Task: estimate the r2SCAN meta-GGA result for rhombohedral Ca₂HfBiO₆ [R3, No. 146].
Answer: volume per atom 14.0 Å^3/atom

Q: What does TPSS give for tetragonal LiYO₂ [P4/nmm, No. 129] (in the LiBiO₂ lattice)?
A: The median energy of optical excitations is 8.021 eV.